Calculated properties

Ca₃Mg₄Y₂(112̄0) surface (space group P3̄m1), slab thickness = 11.0 Å by HISS => average DOS within approximately ±0.2 eV of the Fermi level 0.847 states/eV per atom
Y3CuAl3Ge2 (space group P31m), neutral Al-on-Ge antisite, 27-atom cell by HISS => average DOS within approximately ±0.4 eV of the Fermi level 0.319 states/eV per atom